Calculated properties

Formula	Symmetry	Case	Functional	Calculated VBM–CBM gap [eV]
Sc2InS	R-3m	(11-20) surface, 7.1 Å film	HISS	0.00